{"formula": "LuScTe2BrCl", "sg": "#25", "xc": "SevenNet-l3i5+D3(BJ) (machine-learned potential)", "formation enthalpy [eV per atom]": -1.64}
{"formula": "Hf4RhCu", "sg": "#123", "xc": "DFT (PBEsol)", "density of states N(E) averaged over approximately E_F ± 0.2 eV [states/eV per atom]": 0.576, "arithmetic mean of the Voigt and Reuss shear moduli [GPa]": 61.83, "VRH Young's modulus [GPa]": 162.2, "elastic stiffness constant C11 [GPa]": 222.3, "elastic stiffness constant C12 [GPa]": 103.1, "elastic stiffness constant C13 [GPa]": 113.0}
{"formula": "CsRb2ScP2O8", "sg": "#164", "xc": "DFT (PBEsol)", "electron effective mass [m0]": 1.21}
{"formula": "ScAl2N3", "sg": "#119", "case": "pressurized to 5 GPa", "xc": "PET-OMAD-S (machine-learned potential)", "volume per atom [Å3/atom]": 11.3}
{"formula": "half-Heusler MnCoTe", "case": "-3% [111] uniaxial strain", "xc": "r2SCAN meta-GGA", "lowest q = 0 optical phonon frequency ν_opt (minus sign if imaginary) [1/cm]": 186.6}
{"formula": "Ti2W2C3", "sg": "#139", "xc": "DFT (PBEsol)", "formation enthalpy [eV per atom]": -0.45}
{"formula": "Pd9AlIn2", "sg": "#71", "xc": "PET-MAD-S 1.6 (machine-learned potential)", "aggregate shear-wave velocity V_S [km s⁻¹]": 2.117, "θ_D^el [K]": 283.9}
{"formula": "Hf3TaN", "sg": "#221", "xc": "DFT-LDA", "bulk modulus B_0 [GPa]": 192}
{"formula": "CaZn3W4O16", "sg": "#3", "xc": "PET-OMAD-S+D3(BJ) (machine-learned potential)", "arithmetic mean of the Voigt and Reuss shear moduli [GPa]": 48.63, "VRH Young's modulus [GPa]": 131.3, "Voigt-Reuss-Hill Poisson ratio ν_VRH": 0.350, "polycrystalline P-wave velocity [km s⁻¹]": 5.276, "aggregate shear-wave velocity V_S [km s⁻¹]": 2.533, "θ_D^el [K]": 378.9}
{"formula": "LaNiSi2", "sg": "#166", "xc": "DFT (PBEsol)", "product of resistivity and electron mean free path in the ab plane [10⁻¹⁶ Ω m²]": 14.38, "out-of-plane (c-axis) ρλ product [10⁻¹⁶ Ω m²]": 17.67}
{"formula": "Li2SnO3", "sg": "Cmc21", "xc": "r2SCAN meta-GGA", "isotropic average of the lattice thermal conductivity tensor at 300 K [W m-1 K-1]": 6.304, "κ_l,avg (300 K, no isotope scattering) [W m-1 K-1]": 6.416}
{"formula": "ordered YGa0.5Al0.5N2", "sg": "#156", "xc": "r2SCAN meta-GGA", "volume per atom [Å3/atom]": 14.4}
{"formula": "Pb4AsSbBr2", "sg": "#10", "xc": "r2SCAN meta-GGA", "remark": "without LO-TO splitting", "maximum zone-center phonon frequency (no LO-TO splitting) [1/cm]": 145}
{"formula": "SnZrSiGeO7", "sg": "#1", "xc": "HSE03", "computed minimum vertical band gap [eV]": 3.962, "arithmetic mean of the Voigt and Reuss shear moduli [GPa]": 58.12, "VRH Young's modulus [GPa]": 148.7, "Voigt-Reuss-Hill Poisson ratio ν_VRH": 0.279, "polycrystalline P-wave velocity [km s⁻¹]": 6.290, "aggregate shear-wave velocity V_S [km s⁻¹]": 3.483}
{"formula": "Nb5In", "sg": "P4/mmm", "xc": "PET-MAD-S 1.6 (machine-learned potential)", "lowest q = 0 optical phonon frequency ν_opt (minus sign if imaginary) [1/cm]": 66.90}
{"formula": "ordered Hg0.5Zn0.5SnSb2", "sg": "#82", "xc": "HSE06 hybrid DFT", "volume per atom [Å3/atom]": 33.2}
{"formula": "ordered Cs1.5K0.5S", "sg": "#115", "xc": "rSCAN", "hole eff. mass (directional harmonic avg.) [m0]": 2.177}
{"formula": "Ti2MoZn3", "sg": "#123", "xc": "r2SCAN+SOC", "volume per atom [Å3/atom]": 14.8}
{"formula": "ordered Mg0.25Cd0.5Zn0.25Se", "sg": "#6", "xc": "r2SCAN meta-GGA", "a [Å]": 6.911, "b lattice parameter [Å]": 4.213, "unit cell dimension c [Å]": 7.319, "density [g cm⁻³]": 4.912, "⟨d_NN⟩ [Å]": 2.539, "interaxial angle β in the conventional cell [°]": 90.05}
{"formula": "Ti4MoCo3", "sg": "P4/mmm", "xc": "MS0", "volume per atom [Å3/atom]": 13.6}
{"formula": "W2VSi2", "sg": "#127", "xc": "r2SCAN meta-GGA", "room-temperature resistivity [μΩ·cm]": 86.7}
{"formula": "ordered SrZn0.5Cd0.5OTe", "sg": "#8", "xc": "PBEsol+D3", "remark": "doubtful: it includes the strain energy of another functional's geometry", "formation enthalpy [eV per atom]": -1.54}
{"formula": "Cd7S2Se2Te3", "sg": "#160", "xc": "Stillinger-Weber (force field)", "arithmetic mean of the Voigt and Reuss shear moduli [GPa]": 25.93, "VRH Young's modulus [GPa]": 66.07, "elastic stiffness constant C11 [GPa]": 82.84, "elastic stiffness constant C12 [GPa]": 30.84, "elastic stiffness constant C13 [GPa]": 29.65, "elastic stiffness constant C33 [GPa]": 93.00}
{"formula": "Sr2FeO2F2", "sg": "#139", "case": "-3.6% [110] uniaxial strain", "xc": "r2SCAN meta-GGA", "density of states N(E) averaged over approximately E_F ± 0.2 eV [states/eV per atom]": 0.177, "spin polarisation near the Fermi level [%]": -69.80, "largest on-site spin moment [μ_B]": 3.277, "strain energy per atom [meV/atom]": 11.52, "tension-positive uniaxial stress [GPa]": -6.953}
{"formula": "Sr2N2Cl", "sg": "#15", "case": "-3% (001) biaxial strain", "xc": "r2SCAN+rVV10", "density of states N(E) averaged over approximately E_F ± 0.2 eV [states/eV per atom]": 0.409, "strain energy per atom [meV/atom]": 11.95, "mean in-plane stress σ_∥ (positive = tensile) [GPa]": -3.555}
{"formula": "RbSnSb", "sg": "R3m", "xc": "vdW-DF2", "formation enthalpy [eV per atom]": -0.45}
{"formula": "HfTi2SiO8", "sg": "#35", "case": "pressurized to 3 GPa", "xc": "HSE06 hybrid DFT", "computed bandgap [eV]": 3.42}
{"formula": "Sc3ZnC", "sg": "#176", "xc": "HSE06 hybrid DFT", "density of states N(E) averaged over approximately E_F ± 0.2 eV [states/eV per atom]": 0.552}
{"formula": "Cs2AgRhCl6", "sg": "#164", "case": "(10-10) in-plane biaxial strain of +2%, no out-of-plane cell relaxation", "xc": "DFT (PBEsol)", "remark": "without LO-TO splitting", "maximum zone-center phonon frequency (no LO-TO splitting) [1/cm]": 314}
{"formula": "BSe", "sg": "#166", "xc": "r2SCAN+rVV10", "volume per atom [Å3/atom]": 16.3}
{"formula": "NbPt", "sg": "Pmma", "case": "-1.6% uniaxial strain along [001]", "xc": "r2SCAN meta-GGA", "remark": "without LO-TO splitting", "maximum zone-center phonon frequency (no LO-TO splitting) [1/cm]": 218}
{"formula": "Mg2GeO4", "sg": "#121", "xc": "DFT (PBEsol)", "computed minimum vertical band gap [eV]": 3.736, "lab value": "Mg2GeO4 (spinel, Fd-3m): optical gap = 5.1 eV (film, spectroscopic ellipsometry)"}